Simulation summary

gaseous HfC10H27N3Si in the saturated vapor over solid Hf2(C6H15NSi)2(NMe2)4 (C6H15NSi has SMILES CC[Si]([N-2])(CC)CC), molecular crystal, space group P21/c, 2 formula units per primitive cell, hypothetical packing copied from the Ti analogue; rev-vdW-DF2 (remark: this method missed its lab check on differences between like compounds; melting and decomposition are ignored; this method overstates metal-organics' vapor pressures, on average over tenfold; this functional's sublimation energies depend on the pseudopotentials); amount fraction at the temperature at which the equilibrium vapour pressure is 1 Torr: 8.1e-25
gaseous AlC6H16N in the saturated vapor over solid Al2(NiPr2)2H4, molecular crystal, space group C2/c, 2 formula units per primitive cell; r²SCAN-D4//rev-vdW-DF2 (remark: the same calculation in rev-vdW-DF2 missed its lab check on differences between like compounds; melting and decomposition are ignored; this method overstates metal-organics' vapor pressures, on average over tenfold); amount fraction at the temperature at which the equilibrium vapour pressure is 1 Torr: 4.1e-06
gaseous Ga2(C7H17N2O)2(Me)4 in the saturated vapor over solid Ga2(C7H17N2O)2(Me)4 (C7H17N2O has SMILES CN(C)CC([O-])CN(C)C), molecular crystal, space group P-1, 1 formula unit per primitive cell, hypothetical packing copied from the In analogue, an ordered model of a disordered crystal; r²SCAN+rVV10//rev-vdW-DF2 (remark: the same calculation in rev-vdW-DF2 missed its lab check on differences between like compounds; melting and decomposition are ignored); amount fraction at the temperature at which the equilibrium vapour pressure is 1 Torr: 0.0025
gaseous CuC14H25N2O in the saturated vapor over solid Cu2(C14H25N2O)2 (C14H25N2O has SMILES COC(=NC1CCCCC1)[N-]C1CCCCC1), molecular crystal, space group P21/c, 2 formula units per primitive cell; r²SCAN+rVV10//rev-vdW-DF2 (remark: the same calculation in rev-vdW-DF2 missed its lab check on differences between like compounds; melting and decomposition are ignored; a very soft mode may overstate the entropy and pressure); amount fraction at the temperature at which the equilibrium vapour pressure is 1 Torr: 4.6e-17
gaseous InC7H16N in the saturated vapor over solid In2(C5H10N)2(Me)4 (C5H10N has SMILES [NH-]C1CCCC1), molecular crystal, space group P21, hypothetical packing copied from the Al analogue; r²SCAN+rVV10//rev-vdW-DF2 (remark: the same calculation in rev-vdW-DF2 missed its lab check on differences between like compounds; melting and decomposition are ignored; the real compound may be bridged, and far less volatile); amount fraction at the temperature at which the equilibrium vapour pressure is 1 Torr: 3e-07
gaseous Hg2I4 in the saturated vapor over solid HgI2, layered structure, space group P42/nmc, 2 formula units per primitive cell; r²SCAN-D4//rev-vdW-DF2 (remark: the same calculation in rev-vdW-DF2 missed its lab check on differences between like compounds; melting and decomposition are ignored; the volume may be wrong, to judge by measurements); amount fraction at the temperature at which the equilibrium vapour pressure is 1 Torr: 9e-05
gaseous InC12H27O3 in the saturated vapor over solid In2(OtBu)6, molecular crystal, space group P-1, 1 formula unit per primitive cell, an ordered model of a disordered crystal; PBE0-D4//rev-vdW-DF2 (remark: the same calculation in rev-vdW-DF2 missed its lab check on differences between like compounds; melting and decomposition are ignored; this method overstates metal-organics' vapor pressures, on average over tenfold; a very soft mode may overstate the entropy and pressure); amount fraction at the temperature at which the equilibrium vapour pressure is 1 Torr: 7e-10
gaseous Ti2(dmae)4(C2H4O2)2 in the saturated vapor over solid Ti2(dmae)4(C2H4O2)2 (C2H4O2 has SMILES [O-]CC[O-]), molecular crystal, space group P-1, 1 formula unit per primitive cell; rev-vdW-DF2 (remark: this method missed its lab check on differences between like compounds; melting and decomposition are ignored; this method overstates metal-organics' vapor pressures, on average over tenfold; this functional's sublimation energies depend on the pseudopotentials); amount fraction at the temperature at which the equilibrium vapour pressure is 1 Torr: 0.012
gaseous HfC20H40O5 in the saturated vapor over solid Hf2(thd)2(OiPr)6, molecular crystal, space group P-1, 1 formula unit per primitive cell, an ordered model of a disordered crystal; PBE0-D4//rev-vdW-DF2 (remark: the same calculation in rev-vdW-DF2 missed its lab check on differences between like compounds; melting and decomposition are ignored; this method overstates metal-organics' vapor pressures, on average over tenfold; a very soft mode may overstate the entropy and pressure); amount fraction at the temperature at which the equilibrium vapour pressure is 1 Torr: 0.079
gaseous MnC8H28N2Si4 in the saturated vapor over solid Mn2(C4H14NSi2)4 (C4H14NSi2 has SMILES C[SiH](C)[N-][SiH](C)C), molecular crystal, space group P-1, 1 formula unit per primitive cell; r²SCAN-D4//rev-vdW-DF2 (remark: the same calculation in rev-vdW-DF2 missed its lab check on differences between like compounds; melting and decomposition are ignored; this method overstates metal-organics' vapor pressures, on average over tenfold; the crystal's bond lengths may be wrong, to judge by measurements; a very soft mode may overstate the entropy and pressure); amount fraction at the temperature at which the equilibrium vapour pressure is 1 Torr: 0.014
gaseous ZnC11H23NO in the saturated vapor over solid Zn2(C9H18NO)2(Et)2 (C9H18NO has SMILES CC1(C)CCCC(C)(C)N1[O-]), molecular crystal, space group P-1, 1 formula unit per primitive cell, an ordered model of a disordered crystal; rev-vdW-DF2 (remark: this method missed its lab check on differences between like compounds; melting and decomposition are ignored; this method overstates metal-organics' vapor pressures, on average over tenfold; this functional's sublimation energies depend on the pseudopotentials); amount fraction at the temperature at which the equilibrium vapour pressure is 1 Torr: 0.62